Relaxed structures from a DFT study of these cases:
- a Si dangling bond (backed by two O and one Si) with added S near the interface of SiO2 on Si(001) (model 2)
- a Si dangling bond (backed by two O and one Si) near the interface of SiO2 on Si(001) (model 2)

They can include metastable forms and reference structures, such as a clean host or a free molecule. Learned potentials proposed many of the starting structures, and made any amorphous part.

A periodic cell (H5O84SSi167, net moment 1 μB), relaxed in r2SCAN:
257
Lattice="12.1738 0 0 0 12.1738 0 0.0833 -0.0539 29.9199" pbc="T T T"
H 12.082 8.158 0.053
Si 9.029 6.944 0.219
Si 7.028 10.749 0.544
Si 4.073 5.231 0.662
O 7.812 7.933 0.661
Si 0.908 0.419 0.848
O 8.552 5.575 0.94
H 3.509 1.222 1.089
Si 10.027 3.004 1.082
O 3.82 6.78 1.056
Si 11.125 7.747 1.095
O 2.013 11.42 1.147
Si 4.894 1.749 1.205
Si 12.165 4.089 1.212
Si 10.887 11.646 1.274
Si 7.283 8.84 1.942
O 2.944 9.086 1.883
Si 6.117 0.044 2.213
Si 8.694 4.578 2.232
Si 1.095 2.338 2.319
Si 4.703 3.743 2.365
Si 3.499 7.636 2.411
Si 9.878 1.15 2.482
Si 12.013 6.055 2.463
Si 10.957 9.647 2.467
Si 2.477 10.552 2.455
Si 6.699 4.26 3.538
Si 5.547 7.992 3.505
Si 7.888 0.657 3.641
Si 8.994 9.179 3.623
Si 4.317 11.485 3.615
Si 2.926 2.996 3.687
Si 1.754 6.66 3.703
Si 10.231 5.444 3.821
Si 0.599 10.211 3.829
Si 11.6 1.808 3.882
Si 6.083 6.114 4.898
Si 3.635 1.149 4.981
Si 7.26 2.469 5.001
Si 9.591 7.335 5.042
Si 4.895 9.702 5.019
Si 8.446 10.985 5.017
Si 2.348 4.825 5.057
Si 12.175 12.094 5.127
Si 10.921 3.646 5.166
Si 1.175 8.411 5.165
Si 4.244 5.466 6.316
Si 1.844 0.547 6.419
Si 5.438 1.818 6.362
Si 9.062 3.025 6.437
Si 7.809 6.691 6.407
Si 11.45 7.872 6.428
Si 3.055 9.07 6.399
Si 6.661 10.35 6.41
Si 10.286 11.531 6.402
Si 0.568 4.255 6.49
Si 6.053 0.002 7.749
Si 4.824 3.646 7.732
Si 9.694 1.181 7.769
Si 1.192 2.378 7.777
Si 8.448 4.863 7.775
Si 12.085 6.075 7.816
Si 3.628 7.254 7.755
Si 7.228 8.516 7.772
Si 10.875 9.712 7.772
Si 2.423 10.89 7.763
Si 7.885 0.575 9.126
Si 11.531 1.764 9.14
Si 2.997 3.023 9.126
Si 6.636 4.235 9.136
Si 1.768 6.703 9.121
Si 5.416 7.896 9.14
Si 9.055 9.102 9.13
Si 0.551 10.316 9.102
Si 4.235 11.537 9.099
Si 10.268 5.45 9.165
Si 3.598 1.158 10.462
Si 7.259 2.386 10.482
Si 10.894 3.595 10.486
Si 2.351 4.865 10.466
Si 6.046 6.079 10.493
Si 9.666 7.302 10.504
Si 1.135 8.523 10.497
Si 4.814 9.738 10.488
Si 8.477 10.925 10.5
Si 12.132 12.102 10.52
Si 5.428 1.718 11.806
Si 0.522 4.264 11.845
Si 4.194 5.459 11.799
Si 2.953 9.191 11.827
Si 6.646 10.335 11.845
Si 1.8 0.541 11.872
Si 9.081 2.98 11.858
Si 7.862 6.705 11.878
Si 11.473 7.922 11.88
Si 10.308 11.468 11.897
Si 1.195 2.418 13.135
Si 4.813 3.566 13.072
Si 3.555 7.335 13.077
Si 9.671 1.123 13.211
Si 8.464 4.84 13.178
Si 11.995 6.079 13.219
Si 7.291 8.571 13.233
Si 5.99 12.096 13.255
Si 10.904 9.68 13.372
Si 2.376 10.925 13.356
Si 6.608 4.154 14.421
Si 1.721 6.739 14.391
Si 5.372 7.949 14.411
Si 11.555 1.783 14.452
Si 3.057 2.967 14.469
Si 7.829 0.508 14.582
Si 10.181 5.486 14.678
Si 9.056 9.129 14.774
Si 0.546 10.338 14.789
Si 4.232 11.47 14.752
Si 2.499 4.926 15.599
Si 6.035 6.072 15.591
Si 7.349 2.426 15.822
Si 10.932 3.575 15.806
Si 12.127 0.148 16.028
Si 3.657 1.247 15.984
Si 1.224 8.384 16.016
O 7.535 6.475 16.119
Si 9.055 7.145 16.123
Si 4.863 9.53 16.092
Si 8.462 11.004 16.146
Si 0.66 4.36 16.893
Si 4.106 5.965 16.975
Si 10.071 0.297 17.234
Si 5.578 1.934 17.221
Si 9.298 2.571 17.163
Si 11.708 7.23 17.274
Si 3.249 8.203 17.302
Si 1.798 0.842 17.377
Si 6.766 9.932 17.498
O 0.123 5.754 17.59
O 8.937 7.496 17.761
O 5.363 3.283 18.113
H 2.165 11.841 18.209
O 6.083 0.782 18.252
Si 1.53 2.954 18.503
O 9.062 3.267 18.65
Si 4.31 4.385 18.667
Si 7.746 8.07 18.732
O 11.44 7.715 18.794
O 10.698 10.173 18.84
O 3.014 8.493 18.908
O 2.952 3.572 19.044
Si 6.038 11.532 19.015
O 6.566 7.042 19.247
Si 10.689 11.72 19.346
O 4.54 11.363 19.612
Si 10.735 8.822 19.715
O 0.514 3.034 19.759
O 12.167 12.082 19.939
O 4.947 5.05 19.998
Si 8.947 3.009 20.247
O 7.052 11.522 20.276
O 7.97 1.761 20.542
Si 5.662 6.423 20.47
Si 3.164 8.335 20.517
S 8.827 8.446 20.547
O 9.657 11.888 20.587
O 10.383 2.592 20.85
O 2.455 0.159 20.858
O 4.514 7.502 20.858
O 11.765 9.09 20.928
Si 8.181 0.224 21.022
O 8.398 4.323 21.014
Si 3.708 11.31 20.992
Si 11.938 2.851 21.164
O 1.853 7.65 21.179
O 3.208 9.794 21.194
Si 0.888 0.168 21.275
O 6.555 6.017 21.76
Si 0.43 8.056 21.844
O 0.434 1.584 21.907
O 11.708 6.716 21.935
O 12.058 4.122 22.116
Si 7.444 4.754 22.261
O 4.633 11.672 22.26
O 0.738 11.237 22.413
H 8.041 0.094 22.473
O 6.562 3.459 22.689
Si 11.949 5.483 22.94
O 0.517 8.806 23.284
O 8.281 5.173 23.586
Si 0.184 10.359 23.628
O 5.044 1.578 23.717
O 1.162 5.79 23.691
Si 4.68 0.016 23.785
O 10.78 10.704 23.797
Si 6.162 2.674 24.049
O 10.811 5.447 24.067
O 3.235 11.977 24.48
Si 9.463 4.806 24.636
O 7.426 1.918 24.743
O 9.678 3.198 24.74
O 5.793 11.421 24.653
O 8.268 10.615 24.795
O 5.602 6.352 24.921
O 6.352 8.879 24.949
O 3.241 5.194 24.98
O 0.986 10.721 24.992
Si 9.786 11.095 25.018
O 5.526 3.745 25.068
O 9.719 0.544 25.174
Si 1.657 5.388 25.161
Si 8.911 1.934 25.4
Si 6.783 10.379 25.365
Si 4.749 5.087 25.473
O 0.959 3.967 25.569
Si 2.457 11.087 25.572
Si 6.044 7.592 25.859
O 3.317 9.76 25.912
O 9.186 5.436 26.101
O 1.297 6.596 26.189
O 10.366 10.225 26.245
O 2.923 2.544 26.514
Si 1.369 2.92 26.744
O 7.356 7.219 26.726
O 0.472 1.546 26.82
O 4.84 7.901 26.889
O 8.795 2.211 26.988
O 6.706 10.515 26.998
O 2.264 11.844 26.988
O 4.734 5.159 27.09
H 3.601 2.575 27.197
Si 8.254 6.005 27.291
Si 3.737 8.996 27.286
O 12.035 8.493 27.485
Si 1.104 7.417 27.576
Si 11.176 9.882 27.584
Si 0.942 0.253 27.713
O 7.291 4.788 27.782
O 2.435 8.284 27.922
O 12.092 11.188 27.886
O 5.402 2.902 28.072
O 1.104 3.702 28.118
Si 5.746 4.495 28.144
O 5.497 0.274 28.252
O 4.445 10.02 28.336
Si 5.849 10.851 28.363
O 9.295 0.145 28.483
Si 8.877 1.712 28.507
O 9.124 6.583 28.534
O 0.917 6.277 28.731
O 10.04 9.792 28.765
Si 5.854 1.659 29.025
O 1.245 0.799 29.211
O 7.449 1.807 29.255
Si 1.284 4.777 29.288
O 9.859 2.646 29.388
O 5.453 5.114 29.6
Si 9.401 11.092 29.578
O 2.852 4.691 29.747

A periodic cell (H5O84SSi167, charge +1), relaxed in HSE06:
257
Lattice="12.1738 0 0 0 12.1738 0 0.0833 -0.0539 29.9199" pbc="T T T"
H 12.096 8.153 0.065
Si 9.043 6.939 0.234
Si 7.028 10.743 0.556
Si 4.102 5.253 0.692
O 7.833 7.924 0.692
Si 0.931 0.403 0.839
O 8.591 5.568 0.959
Si 10.05 3.007 1.115
O 3.895 6.803 1.091
Si 11.143 7.743 1.109
H 3.521 1.224 1.178
Si 4.909 1.753 1.25
Si 0.01 4.094 1.234
O 2.044 11.427 1.17
Si 10.91 11.637 1.285
O 2.988 9.1 1.908
Si 7.31 8.842 1.963
Si 6.152 0.048 2.23
Si 1.129 2.336 2.307
Si 8.732 4.587 2.26
Si 4.739 3.757 2.386
Si 3.545 7.654 2.436
Si 9.922 1.146 2.501
Si 12.046 6.063 2.48
Si 10.992 9.645 2.482
Si 2.514 10.562 2.472
Si 5.589 8.005 3.529
Si 6.737 4.268 3.554
Si 9.031 9.186 3.634
Si 4.357 11.493 3.627
Si 7.931 0.657 3.651
Si 2.955 3.002 3.686
Si 1.793 6.673 3.712
Si 10.273 5.456 3.84
Si 0.636 10.216 3.839
Si 11.649 1.812 3.886
Si 6.132 6.125 4.907
Si 3.68 1.162 4.98
Si 7.309 2.474 5.003
Si 4.942 9.716 5.032
Si 8.494 10.991 5.029
Si 2.392 4.835 5.055
Si 9.638 7.349 5.055
Si 0.05 12.103 5.133
Si 10.974 3.653 5.169
Si 1.224 8.425 5.177
Si 4.292 5.475 6.31
Si 1.897 0.559 6.418
Si 5.488 1.826 6.356
Si 9.115 3.03 6.432
Si 7.859 6.699 6.412
Si 11.502 7.884 6.437
Si 3.105 9.09 6.409
Si 6.709 10.358 6.414
Si 10.34 11.536 6.407
Si 0.621 4.268 6.491
Si 6.099 0.01 7.741
Si 4.885 3.657 7.716
Si 3.683 7.266 7.745
Si 9.745 1.19 7.762
Si 1.256 2.394 7.768
Si 8.506 4.87 7.768
Si 12.146 6.087 7.818
Si 7.282 8.527 7.771
Si 10.942 9.725 7.781
Si 2.486 10.916 7.773
Si 7.928 0.58 9.106
Si 11.592 1.774 9.114
Si 3.071 3.033 9.111
Si 6.691 4.246 9.123
Si 1.837 6.712 9.118
Si 5.468 7.91 9.129
Si 9.113 9.114 9.121
Si 0.626 10.329 9.11
Si 4.296 11.568 9.117
Si 10.326 5.457 9.154
Si 2.446 4.87 10.448
Si 3.673 1.199 10.485
Si 7.298 2.385 10.456
Si 10.957 3.595 10.458
Si 6.104 6.095 10.472
Si 9.733 7.314 10.485
Si 1.231 8.533 10.501
Si 4.873 9.751 10.481
Si 8.534 10.941 10.48
Si 12.202 12.129 10.502
Si 9.128 2.957 11.798
Si 0.613 4.246 11.784
Si 4.275 5.476 11.805
Si 7.918 6.724 11.842
Si 11.551 7.936 11.846
Si 6.702 10.363 11.823
Si 1.865 0.56 11.865
Si 5.494 1.786 11.85
Si 3.05 9.184 11.857
Si 10.371 11.496 11.858
Si 1.264 2.435 13.129
Si 8.514 4.818 13.077
Si 12.128 6.068 13.118
Si 3.683 7.329 13.124
Si 9.724 1.132 13.187
Si 4.916 3.651 13.154
Si 7.36 8.6 13.198
Si 6.037 12.118 13.241
Si 10.993 9.721 13.313
Si 2.433 10.94 13.338
Si 11.607 1.788 14.428
Si 1.8 6.738 14.368
Si 3.109 3.019 14.482
Si 6.751 4.264 14.504
Si 10.28 5.419 14.452
Si 5.526 7.942 14.475
Si 7.874 0.522 14.559
Si 9.145 9.154 14.681
Si 4.273 11.502 14.731
Si 0.61 10.341 14.763
Si 2.558 4.967 15.647
Si 7.406 2.438 15.821
Si 10.985 3.587 15.757
Si 6.368 6.2 15.784
Si 9.407 7.106 15.851
Si 12.18 0.153 15.998
Si 3.691 1.275 15.968
Si 1.153 8.339 15.975
Si 4.822 9.539 16.066
Si 8.525 11.004 16.105
O 7.869 6.668 16.427
Si 0.642 4.45 16.909
Si 4.231 6.027 16.972
Si 9.35 2.595 17.144
Si 11.488 7.247 17.119
Si 10.122 0.296 17.206
Si 5.593 2.003 17.199
Si 1.814 0.925 17.35
Si 3.201 8.193 17.283
Si 6.739 9.986 17.431
O 12.14 5.813 17.534
O 5.324 3.335 18.085
H 2.17 11.961 18.233
O 6.097 0.888 18.308
Si 1.489 3.022 18.514
O 9.06 3.313 18.62
O 11.329 7.917 18.583
Si 4.285 4.436 18.663
O 3.022 8.479 18.898
Si 5.921 11.594 18.888
O 2.91 3.654 19.041
O 10.075 10.139 19.014
Si 7.305 8.536 19.277
Si 10.569 11.642 19.33
O 8.815 7.956 19.453
Si 10.291 8.641 19.542
O 4.509 11.443 19.62
O 6.271 7.353 19.66
O 0.489 2.96 19.79
O 12.108 11.738 19.84
O 4.942 5.037 20.013
Si 8.872 3.129 20.212
O 7.084 11.497 20.244
O 7.897 1.837 20.474
Si 2.934 8.329 20.509
O 9.669 12.08 20.629
Si 5.388 6.425 20.689
O 2.336 0.062 20.836
O 10.291 2.779 20.886
O 8.203 4.391 20.966
O 4.054 7.274 21.05
O 1.436 7.936 20.955
O 10.981 8.71 20.985
S 6.989 9.922 21.012
Si 3.645 11.296 20.99
Si 8.214 0.386 21.053
Si 0.758 -0.039 21.192
Si 11.879 2.762 21.177
O 3.247 9.758 21.177
Si 12.194 7.939 21.742
O 0.172 1.34 21.777
O 11.691 6.413 21.827
O 6.333 5.983 21.931
O 4.572 11.735 22.225
O 12.195 3.883 22.265
Si 7.327 4.744 22.303
O 0.625 10.998 22.297
H 7.933 0.193 22.471
O 6.55 3.389 22.741
Si 11.973 5.31 22.961
O 0.116 8.657 23.193
O 8.249 5.177 23.559
Si 12.211 10.231 23.577
O 1.134 5.762 23.719
Si 4.6 0.001 23.784
O 4.962 1.563 23.773
O 10.699 10.761 23.804
O 10.789 5.327 24.038
Si 6.096 2.642 24.11
O 3.147 11.895 24.419
Si 9.41 4.788 24.632
O 5.722 11.379 24.606
O 7.334 1.87 24.825
O 9.554 3.178 24.758
O 8.202 10.634 24.789
O 0.959 10.52 24.874
O 3.218 5.227 25.02
O 5.591 6.352 24.968
O 6.323 8.869 24.967
Si 9.718 11.098 25.049
O 5.47 3.751 25.078
O 9.646 0.54 25.231
Si 1.633 5.402 25.2
Si 6.723 10.38 25.367
Si 8.83 1.921 25.464
Si 4.721 5.099 25.511
Si 2.378 10.986 25.508
O 0.956 3.983 25.63
Si 6.029 7.596 25.9
O 3.29 9.715 25.904
O 9.155 5.466 26.076
O 1.257 6.626 26.193
O 10.306 10.186 26.238
O 2.904 2.47 26.526
O 0.442 1.566 26.85
Si 1.374 2.914 26.781
O 7.35 7.242 26.754
O 4.828 7.906 26.929
O 2.142 11.78 26.887
O 8.756 2.218 27.042
O 6.646 10.543 26.989
O 4.714 5.147 27.123
H 3.605 2.593 27.171
Si 8.247 6.018 27.299
Si 3.711 8.994 27.302
O 12.007 8.504 27.503
Si 1.074 7.427 27.591
Si 11.124 9.877 27.587
Si 0.895 0.236 27.691
O 7.278 4.801 27.769
O 2.408 8.288 27.935
O 12.008 11.208 27.856
O 5.406 2.903 28.098
O 1.18 3.689 28.166
Si 5.746 4.493 28.164
O 5.477 0.281 28.291
O 4.41 10.038 28.335
Si 5.818 10.86 28.378
O 9.283 0.157 28.529
O 9.12 6.575 28.546
Si 8.859 1.718 28.561
O 0.899 6.271 28.727
O 10.003 9.795 28.774
Si 5.84 1.662 29.062
O 1.266 0.73 29.188
O 7.433 1.804 29.304
Si 1.299 4.792 29.316
O 9.845 2.654 29.428
O 5.467 5.112 29.617
Si 9.392 11.094 29.607
O 2.854 4.751 29.808

A periodic cell (H5O84SSi167, net moment 1 μB), relaxed in HSE06:
257
Lattice="12.1738 0 0 0 12.1738 0 0.0833 -0.0539 29.9199" pbc="T T T"
H 12.116 8.162 0.078
Si 9.051 6.925 0.227
Si 7.01 10.724 0.566
Si 4.105 5.258 0.697
O 7.847 7.908 0.707
Si 0.936 0.382 0.823
O 8.615 5.553 0.96
Si 10.049 2.993 1.134
O 3.932 6.812 1.099
Si 11.154 7.737 1.109
H 3.524 1.22 1.228
O 2.058 11.422 1.175
Si 4.913 1.748 1.271
Si 0.006 4.08 1.254
Si 10.914 11.62 1.284
O 3.015 9.108 1.915
Si 7.324 8.834 1.973
Si 6.165 0.043 2.241
Si 1.142 2.322 2.299
Si 8.746 4.587 2.274
Si 4.754 3.764 2.388
Si 3.569 7.661 2.442
Si 9.942 1.131 2.513
Si 12.062 6.064 2.484
Si 11.009 9.638 2.49
Si 2.531 10.566 2.481
Si 5.609 8.014 3.541
Si 6.75 4.278 3.559
Si 9.047 9.19 3.644
Si 4.371 11.503 3.639
Si 7.95 0.656 3.657
Si 2.967 3.01 3.684
Si 1.812 6.686 3.712
Si 10.29 5.463 3.848
Si 0.653 10.222 3.847
Si 11.671 1.81 3.89
Si 6.158 6.138 4.914
Si 3.702 1.18 4.984
Si 7.336 2.482 4.998
Si 4.967 9.731 5.04
Si 8.519 10.998 5.04
Si 2.417 4.851 5.052
Si 9.665 7.359 5.065
Si 0.074 12.11 5.146
Si 11.002 3.659 5.17
Si 1.253 8.438 5.187
Si 4.32 5.495 6.309
Si 1.922 0.583 6.425
Si 5.518 1.842 6.352
Si 9.137 3.043 6.432
Si 7.883 6.718 6.42
Si 11.53 7.901 6.446
Si 3.136 9.114 6.419
Si 6.73 10.378 6.425
Si 10.363 11.548 6.421
Si 0.648 4.295 6.488
Si 4.933 3.679 7.705
Si 3.723 7.288 7.747
Si 6.127 0.036 7.752
Si 9.763 1.208 7.769
Si 1.289 2.431 7.767
Si 8.538 4.888 7.769
Si 12.181 6.109 7.828
Si 7.309 8.55 7.777
Si 10.974 9.74 7.797
Si 2.528 10.951 7.782
Si 7.947 0.61 9.128
Si 11.613 1.824 9.097
Si 3.128 3.058 9.093
Si 6.728 4.273 9.128
Si 1.885 6.734 9.119
Si 5.502 7.936 9.141
Si 9.132 9.147 9.131
Si 0.671 10.355 9.108
Si 4.332 11.607 9.142
Si 10.351 5.492 9.156
Si 2.532 4.889 10.43
Si 0.07 0.01 10.46
Si 3.724 1.259 10.506
Si 7.326 2.424 10.479
Si 10.973 3.636 10.46
Si 6.154 6.123 10.482
Si 9.747 7.347 10.49
Si 1.296 8.561 10.498
Si 4.912 9.781 10.494
Si 8.555 10.971 10.502
Si 0.687 4.256 11.714
Si 1.893 0.601 11.837
Si 9.14 3.026 11.829
Si 4.344 5.502 11.827
Si 11.587 7.994 11.795
Si 10.419 11.59 11.814
Si 5.533 1.858 11.906
Si 7.945 6.758 11.88
Si 3.112 9.196 11.888
Si 6.722 10.384 11.863
Si 0.055 6.1 12.982
Si 1.281 2.463 13.108
Si 9.764 1.199 13.189
Si 8.521 4.87 13.154
Si 3.796 7.344 13.169
Si 11.073 9.828 13.223
Si 6.066 -0.012 13.261
Si 4.988 3.735 13.251
Si 7.381 8.62 13.255
Si 2.476 10.995 13.306
Si 10.449 5.423 14.323
Si 1.835 6.792 14.288
Si 7.923 0.567 14.55
Si 11.637 1.857 14.457
Si 3.108 3.05 14.459
Si 5.577 7.95 14.641
Si 9.255 9.292 14.577
Si 6.791 4.349 14.706
Si 0.653 10.432 14.718
Si 4.277 11.55 14.729
Si 2.38 4.961 15.565
Si 9.806 7.252 15.577
Si 10.961 3.645 15.794
Si 3.671 1.321 15.949
Si 7.41 2.418 15.884
Si 1.278 8.44 15.874
Si 12.188 0.202 16.011
Si 6.729 6.384 16.031
O 8.335 6.73 16.075
Si 4.866 9.645 16.109
Si 8.556 11.045 16.075
Si 3.916 6.032 16.884
Si 0.568 4.551 16.971
Si 11.667 7.423 17.016
Si 10.141 0.286 17.239
Si 5.556 1.97 17.216
Si 9.348 2.616 17.198
Si 1.806 1.011 17.347
Si 3.221 8.272 17.271
Si 6.799 10.051 17.416
O 12.19 5.979 17.59
O 6.53 6.719 17.67
O 5.318 3.368 18.015
O 5.905 0.823 18.309
O 11.375 8.319 18.331
H 2.168 12.078 18.265
Si 1.494 3.114 18.53
Si 7.252 7.953 18.492
O 9.091 3.392 18.646
Si 4.298 4.493 18.573
O 8.842 7.715 18.847
O 2.951 8.397 18.891
O 2.938 3.712 19.036
Si 6.004 11.554 19.034
O 9.736 10.126 19.194
Si 10.136 8.579 19.317
Si 10.434 11.575 19.384
O 4.524 11.224 19.622
O 0.513 3.048 19.818
O 5.032 5.174 19.835
O 12.005 11.521 19.833
Si 8.861 3.202 20.245
O 7.046 11.647 20.272
S 6.277 8.159 20.367
O 7.887 1.938 20.471
Si 2.768 8.21 20.495
O 9.634 0.051 20.633
O 1.21 7.94 20.815
O 10.692 8.342 20.803
O 2.286 12.044 20.753
O 10.301 2.912 20.917
Si 5.19 6.393 20.868
Si 8.107 0.434 21.015
O 8.134 4.444 21.011
Si 3.616 11.122 20.952
O 3.689 7.002 21.116
Si 0.707 12.006 21.121
Si 11.883 2.74 21.176
O 3.183 9.592 21.209
O 0.147 1.256 21.625
Si 11.983 7.796 21.609
O 11.675 6.227 21.782
O 6.014 5.712 22.097
O 4.486 11.606 22.217
O 0.564 10.953 22.308
O 0.088 3.739 22.374
Si 7.216 4.642 22.352
H 7.936 0.326 22.465
O 6.596 3.202 22.78
Si 11.94 5.194 22.977
O 12.038 8.581 23.033
Si 12.111 10.125 23.52
O 8.122 5.141 23.605
O 4.885 1.455 23.778
O 1.045 5.74 23.772
O 10.634 10.72 23.816
Si 4.517 12.063 23.759
O 10.702 5.217 23.995
Si 6.033 2.516 24.133
O 3.056 11.778 24.388
Si 9.319 4.727 24.621
O 5.63 11.293 24.622
O 9.422 3.114 24.749
O 0.904 10.297 24.817
O 8.137 10.582 24.797
O 7.219 1.761 24.952
O 5.381 3.682 25.028
O 3.163 5.192 25.035
O 5.549 6.297 24.997
O 6.267 8.808 24.999
Si 9.652 11.047 25.054
Si 1.583 5.378 25.232
O 9.58 0.484 25.271
Si 6.661 10.325 25.372
Si 8.747 1.856 25.496
Si 4.674 5.036 25.497
Si 2.289 10.856 25.459
O 0.912 3.963 25.688
Si 5.982 7.537 25.931
O 3.236 9.629 25.918
O 9.131 5.422 26.076
O 1.229 6.611 26.222
O 10.242 10.133 26.248
O 2.855 2.378 26.54
Si 1.343 2.873 26.811
O 7.312 7.193 26.777
O 2.02 11.687 26.813
O 0.388 1.542 26.875
O 4.789 7.846 26.975
O 6.606 10.505 26.999
O 8.747 2.196 27.071
H 3.577 2.567 27.145
O 4.681 5.067 27.113
Si 8.228 5.975 27.3
Si 3.672 8.945 27.325
O 11.965 8.479 27.527
Si 1.033 7.404 27.619
Si 11.065 9.843 27.595
Si 0.84 0.186 27.673
O 7.261 4.755 27.773
O 11.927 11.186 27.873
O 2.368 8.256 27.984
O 5.393 2.859 28.11
O 1.206 3.642 28.208
Si 5.727 4.45 28.159
O 5.449 0.245 28.321
O 4.372 10.007 28.342
Si 5.784 10.822 28.385
O 9.106 6.544 28.543
O 9.271 0.136 28.554
Si 8.845 1.695 28.585
O 0.848 6.235 28.742
O 9.956 9.759 28.795
Si 5.825 1.627 29.08
O 1.272 0.663 29.162
O 7.417 1.769 29.328
Si 1.285 4.771 29.337
O 9.828 2.637 29.452
O 5.45 5.095 29.601
Si 9.371 11.071 29.627
O 2.836 4.776 29.841
